monoclinic ordered ScIn0.5Ga2Al0.5As4 (Pm) by PET-OMat-S (machine-learned potential) -> bulk modulus B 55 GPa
tetragonal TiW8 (I4/mmm) by PET-OMAD-S (machine-learned potential) -> bulk modulus B 267 GPa
trigonal W2Mo5CrN8 (P3m1) by PBEsol -> bulk modulus B 384 GPa
Fe5Co4Ge (C2/m) by PET-OMat-S (machine-learned potential) -> bulk modulus B 178 GPa
Ba6Sr8Ni (R-3) by MACE-MPA-0 (machine-learned potential) -> bulk modulus B 12 GPa
tetragonal BaMgBiH (P4/nmm) by PBEsol -> bulk modulus B 33 GPa
tetragonal Ti3Ru2Fe (P4/mmm) by SevenNet-0 (machine-learned potential) -> bulk modulus B 214 GPa
tetragonal Ta4CoSi (P4/mcc) by PBEsol -> bulk modulus B 228 GPa
rhombohedral ScHfP2 (R-3m) by PBEsol -> bulk modulus B 127 GPa
orthorhombic Ti3InO (Cmcm) by MACE-MPA-0 (machine-learned potential) -> bulk modulus B 128 GPa
triclinic MgCd2Te2Se (P1) by PET-OMat-S (machine-learned potential) -> bulk modulus B 37 GPa
orthorhombic Zn4InPbSi2As8 (Amm2) by PET-OMat-S (machine-learned potential) -> bulk modulus B 57 GPa
tetragonal TiNbGe (I4/mmm) by PBEsol -> bulk modulus B 155 GPa
orthorhombic Nb2Au (Fmmm) by r²SCAN -> bulk modulus B 182 GPa
Fe2SiGe (P4/mmm) by MACE-MPA-0 (machine-learned potential) -> bulk modulus B 275 GPa
orthorhombic ScMoB2 (Amm2) by PBEsol -> bulk modulus B 211 GPa
orthorhombic ordered BeHg0.5Zn0.5Se0.5Te1.5 (Pmm2) by PBEsol -> bulk modulus B 56 GPa
tetragonal HfTiMoNi (P4mm) by PET-OMat-S (machine-learned potential) -> bulk modulus B 154 GPa
Cs2PdH2 (I4/mmm) by HSE06 -> bulk modulus B 13 GPa
monoclinic Sc8Ir2Cu3AuIn2 (Pm) by SevenNet-l3i5 (machine-learned potential) -> bulk modulus B 87 GPa
tetragonal Sc3SnO (P4/mbm) by SevenNet-l3i5 (machine-learned potential) (remark: doubtful) -> bulk modulus B 76 GPa
ScTa2Ru (Immm) by PBEsol -> bulk modulus B 178 GPa
tetragonal MoRh5Ga4 (P4/mmm) by PBEsol -> bulk modulus B 230 GPa
rhombohedral Rb3K2CuAs2 (R-3m) by GAM -> bulk modulus B 14 GPa
rhombohedral Na4AgI5 (R-3m) by PBEsol -> bulk modulus B 21 GPa
tetragonal Fe13Ir3 (P4/mmm) by PET-OMat-S (machine-learned potential) -> bulk modulus B 163 GPa
tetragonal Ni2AgCuIn8 (P422) by MACE-MPA-0 (machine-learned potential) -> bulk modulus B 62 GPa
Ga3Al2P2As3 (C2) by GFN1-xTB (tight binding) -> bulk modulus B 64 GPa
tetragonal Li2TlI3 (P-4m2) by HISS -> bulk modulus B 17 GPa
tetragonal ordered CaPbTe1.5S0.5 (I4/mmm) by PBEsol -> bulk modulus B 46 GPa
tetragonal MoIr4Rh2Ga (P4/mmm) by HSE06 -> bulk modulus B 322 GPa
tetragonal Ti2CrCo (P4/mmm) by PBEsol -> bulk modulus B 189 GPa